First-principles data

- AgCs₃Te [P6₃/m, No. 176], -1.5% strain along [0001], no Poisson relaxation: PBEsol E_strained − E_unstrained 1.097 meV per atom, uniaxial tensile stress (negative in compression) -0.488 GPa
- AgB₂CuS₂Se₂ [C2, No. 5], (010) in-plane biaxial strain of +1.6%: PBEsol E_strained − E_unstrained 2.895 meV per atom, average in-plane stress (σxx + σyy)/2 (tensile > 0) 1.766 GPa
- Ag₂CuMg [I4/mmm, No. 139], (110) in-plane biaxial strain of +2.4%: HSE06 (remark: doubtful) E_strained − E_unstrained 8.644 meV per atom
- alpha-titanium, uniaxial strain ε = -2% along [0001]: PET-MAD-S 1.6 (machine-learned potential) E_strained − E_unstrained 3.459 meV per atom, uniaxial tensile stress (negative in compression) -3.225 GPa
- Mg3ZnO4 [Pm-3m], +2% biaxial strain in the (001) plane, other dimensions held: rigid-ion Morse (force field) E_strained − E_unstrained 8.792 meV per atom, average in-plane stress (σxx + σyy)/2 (tensile > 0) 7.020 GPa
- Ge₂Si₃Sn [I4̄m2, No. 119], -3.6% strain along [001], no Poisson relaxation: PBEsol E_strained − E_unstrained 11.45 meV per atom, uniaxial tensile stress (negative in compression) -4.346 GPa
- titanium(IV) oxide-II [Pbcn, No. 60], uniaxial strain ε = +1.2% along [010]: mBEEF E_strained − E_unstrained 0.948 meV per atom, uniaxial tensile stress (negative in compression) 2.727 GPa
- CoF₆Pt [R3̄, No. 148], (101̄0) in-plane biaxial strain of -1.6%: SevenNet-l3i5 (machine-learned potential) E_strained − E_unstrained 1.365 meV per atom, average in-plane stress (σxx + σyy)/2 (tensile > 0) -1.032 GPa
- AlCsH₆NaRb [F4̄3m, No. 216], (001) in-plane biaxial strain of +0.5%: r2SCAN E_strained − E_unstrained 0.104 meV per atom, average in-plane stress (σxx + σyy)/2 (tensile > 0) 0.220 GPa
- hexagonal hafnium diboride, uniaxial strain ε = +1.5% along [112̄0]: PET-OMAD-S (machine-learned potential) E_strained − E_unstrained 3.455 meV per atom, uniaxial tensile stress (negative in compression) 7.521 GPa
- Ba4Pd4Te3Se [Imm2], +2% biaxial strain in the (010) plane: PET-OMat-S (machine-learned potential) E_strained − E_unstrained 8.600 meV per atom, average in-plane stress (σxx + σyy)/2 (tensile > 0) 2.268 GPa
- AlCuMg₂Se₄ [I4̄2m, No. 121], (100) in-plane biaxial strain of -3%: PET-OMAD-S (machine-learned potential) E_strained − E_unstrained 7.798 meV per atom, average in-plane stress (σxx + σyy)/2 (tensile > 0) -1.793 GPa
- germanium disulphide (GeS₂) [Fdd2, No. 43], strained +3% in shear between [001] and [010]: PBEsol E_strained − E_unstrained 0.434 meV per atom, σ_shear 0.166 GPa
- mercury(II) telluride (HgTe) [P4₂/mnm, No. 136], (001) in-plane biaxial strain of +1%: LDA E_strained − E_unstrained 0.932 meV per atom, average in-plane stress (σxx + σyy)/2 (tensile > 0) 0.464 GPa
- Ga2BP3 [P3m1], -0.75% biaxial strain in the (0001) plane: r2SCAN E_strained − E_unstrained 1.442 meV per atom, average in-plane stress (σxx + σyy)/2 (tensile > 0) -1.752 GPa
- O3-sodium cobalt oxide [R3̄m, No. 166], (0001) in-plane biaxial strain of +2%: PET-MAD-S 1.6+D3(BJ) (machine-learned potential) E_strained − E_unstrained 8.601 meV per atom, average in-plane stress (σxx + σyy)/2 (tensile > 0) 7.344 GPa
- L10 AuCu [P4/mmm, No. 123], uniaxial strain ε = +2% along [100]: r2SCAN (remark: doubtful) E_strained − E_unstrained 0.701 meV per atom
- Li3H3I2ClBr3 [Cm], +1% biaxial strain in the (001) plane: PBEsol E_strained − E_unstrained 0.365 meV per atom, average in-plane stress (σxx + σyy)/2 (tensile > 0) 0.233 GPa
- GeSb2Te4 [R3m], +1% biaxial strain in the (0001) plane: rev-vdW-DF2 E_strained − E_unstrained 1.357 meV per atom, average in-plane stress (σxx + σyy)/2 (tensile > 0) 0.693 GPa
- MgSiO3 [C2/m], +1.6% biaxial strain in the (001) plane: r2SCAN E_strained − E_unstrained 4.586 meV per atom, average in-plane stress (σxx + σyy)/2 (tensile > 0) 4.865 GPa
- calcium magnesium dioxide (CaMgO₂) [Pmmn, No. 59], (001) in-plane biaxial strain of +0.8%: PET-MAD-S 1.6 (machine-learned potential) E_strained − E_unstrained 1.312 meV per atom, average in-plane stress (σxx + σyy)/2 (tensile > 0) 2.246 GPa
- Ga4PAs2Sb [I-4], -3% uniaxial strain along [110], other dimensions held: PBEsol E_strained − E_unstrained 8.975 meV per atom, uniaxial tensile stress (negative in compression) -4.222 GPa
- GeSi7 [I-42m], +2% biaxial strain in the (001) plane: revTPSS E_strained − E_unstrained 5.824 meV per atom, average in-plane stress (σxx + σyy)/2 (tensile > 0) 3.132 GPa
- zircon-type yttrium vanadate, -4.5% biaxial strain in (001), no Poisson relaxation: TM E_strained − E_unstrained 61.97 meV per atom, average in-plane stress (σxx + σyy)/2 (tensile > 0) -18.29 GPa